First-principles data

When the complex formed by niobium on the hafnium site and carbon on the oxygen site in monoclinic hafnium oxide (charge -2, spin 1/2, on the O site with 4 Hf at a mean 2.20 Å, about C1 symmetry, nucleus: Hf with 6 O at 2.06 to 2.27 Å and 1 C at 2.20 Å, 3.43 Å from the atom with the most spin) is calculated with r2SCAN on HSE06 geometries, the atomic spin population (Voronoi partitioning) is 0.013 electrons.